First-principles data

formula	symmetry	functional	result
monoclinic CuScSnS3	P21/m	r²SCAN	electron effective mass m* 0.67 m_e
tetragonal CrRhTiO6	P42nm	r2SCAN+U	V/N 10.2 A^3/atom
tetragonal Hf2ZrZn3	P4/mmm	r²SCAN	modulus of rigidity 54.5 GPa; Young modulus 142 GPa; Poisson's coefficient ν 0.31; ρ 9.98 g/cm^3; bulk modulus of elasticity 122 GPa; Ranganathan–Ostoja-Starzewski anisotropy index 1.7
AgGa2Se4	P-42m	r2SCAN+rVV10	average interband ε₂ between 800 and 2500 nm 2.2
tetragonal TaNb4Ni4P4	I4/m	r²SCAN	absolute value of the nuclear quadrupole coupling constant of niobium 30.5 MHz; highest nuclear quadrupole resonance frequency of niobium 5.03 MHz; main component Vzz of the EFG tensor at Ni -2.59 ×10²¹ V/m²; Ni-site field-gradient asymmetry parameter 0.45; absolute value of the nuclear quadrupole coupling constant of nickel 10.1 MHz; highest nuclear quadrupole resonance frequency of nickel 5.24 MHz
orthorhombic MoNiPt	Imm2	r²SCAN	mean atoms-in-molecules (AIM) basin volume for Mo 12.9 Å^3; mean atoms-in-molecules (AIM) basin volume for Ni 11.1 Å^3; mean atoms-in-molecules (AIM) basin volume for Pt 17.0 Å^3
monoclinic In5Ga4Sn2	C2/m	r²SCAN	shortest Ga–Ga bond length 2.67 Å; Ga–Sn nearest-neighbor distance 2.77 Å; In–Ga nearest-neighbor distance 2.86 Å; shortest In–In bond length 3.07 Å
tetragonal TiNbPdCu	P4mm	r²SCAN	main component Vzz of the EFG tensor at Cu -1.03 ×10²¹ V/m²; Cu-site field-gradient asymmetry parameter 0.00; absolute value of the nuclear quadrupole coupling constant of copper 5.49 MHz; highest nuclear quadrupole resonance frequency of copper 2.74 MHz
monoclinic Ca3YMn3O3(BO3)4	Pm	r2SCAN+U	net magnetization 0.46 Bohr magnetons per atom
orthorhombic La2Cu3Zn2	Cmcm	r²SCAN	average QTAIM charge of La 1.37 e; average QTAIM charge of Cu -0.73 e; average QTAIM charge of Zn -0.28 e
rhombohedral TlAg2GaF6	R-3	r²SCAN	E_above_hull 26 meV per atom; E_coh 3.63 eV/atom; ρ 6.49 g/cm^3; formation energy with SOC -2.014 eV/atom
orthorhombic La6CuAg5	Cmmm	r²SCAN	ε2^inter(0.5 eV) 37; ε2^inter(0.75 eV) 28; ε2^inter(1 eV) 21; ε2^inter(1.25 eV) 18; ε2^inter(1.5 eV) 15; ε2^inter(2 eV) 12
tetragonal ordered Hf0.5Ti1.5Zn	P4/mmm	r²SCAN	density of states at the Fermi energy 0.82 per eV per atom
Cs6VAs4	P63mc	r2SCAN+rVV10	average QTAIM charge of Cs 0.69 e; average QTAIM charge of V 1.19 e; average QTAIM charge of As -1.34 e
YAuAl4Si2	R-3m	r²SCAN	Y 4d electron count per atom (filled states) 2.1; occupied Y 4d band center relative to the Fermi level -2.95 eV; Au 5d electron count per atom (filled states) 9.5; occupied Au 5d band center relative to the Fermi level -6.82 eV; Al 3p electron count per atom (filled states) 2.1; occupied Al 3p band center relative to the Fermi level -4.51 eV
Sc5PtAl4	P4/mmm	r²SCAN	optical dielectric constant (real part, 633 nm) -2.5; optical dielectric constant (imaginary part, 633 nm) 27